compound & symmetry & system & functional & ¹⁴N HFC principal value Aii (lowest in magnitude) [MHz] & ¹⁴N A-tensor eigenvalue of intermediate magnitude [MHz] & principal ¹⁴N hyperfine coupling constant of largest magnitude [MHz] & core-polarization contribution to the ¹⁴N isotropic hyperfine coupling constant [MHz] \\
\hline
wurtzite aluminum nitride & - & complex formed by a Zr substitutional on Al and a N vacancy (Zr_Al–V_N), charge +1, spin 1/2, about Cs symmetry, nucleus: N with 4 Al at 1.88 to 1.89 Å, 3.7 Å from the atom with the most spin, mean of 2 alike & HSE06 & 7.35 & 7.44 & 11.7 & -1.21 \\
wurtzite GaN & P63mc & Mn on Ga's site next to a vacancy of N, charge +1, spin 2, about Cs symmetry, nucleus: N with 1 Mn at 1.93 Å and 3 Ga at 1.98 Å, 1.93 Å from the atom with the most spin & HSE06 & -1.50 & -1.62 & -6.96 & 1.41 \\